Computed values

| Compound | Symmetry | Case | Method | Remark | Metastable transition level above valence band (-1/-2) [eV] | Metastable transition level below conduction band (-1/-2) [eV] |
|---|---|---|---|---|---|---|
| monoclinic HfO<sub>2</sub> | P2<sub>1</sub>/c, No. 14 | Al<sub>Hf</sub>–Ba<sub>Hf</sub> center | DFT-HSE06 | the host may rearrange around Al_Hf–Ba_Hf(-1) | 2.31 | 3.37 |